Compound, Symmetry, Method, Formation energy per atom [eV per atom]
Tm3InB, Pm-3m, DFT (r2SCAN), -0.4
GdPdIn, "P-62m, #189", DFT (r2SCAN), -0.9
yttrium oxide hydroxide (YO(OH)), "P63mc, #186", r2SCAN+rVV10, -2.7
Ruddlesden-Popper dibarium stannate, "I4/mmm, #139", r2SCAN+rVV10, -2.7
Sc2FeIr5B2, "P4/mbm, #127", DFT-PBE, -0.7
CsCl-type MnNi, -, DFT (r2SCAN), -0.3
LaIrI, "P4/nmm, #129", DFT (r2SCAN), -1.1
RbGaBr3, "Fm-3m, #225", rev-vdW-DF2, -1.2
Sr3Ag2Zn4Ge6, "I4/mmm, #139", DFT (r2SCAN), -0.4
RhPS, "P213, #198", DFT-PBE, -0.7
CsRbCa2H6, "Fm-3m, #225", DFT-PBE, -0.4
BaNdTi2O6, P4/mmm, DFT-PBE, -3.1